Calculated properties

At the HSE06 level, SnGeSi (space group Imm2) shows a calculated VBM–CBM gap of 0.59 eV.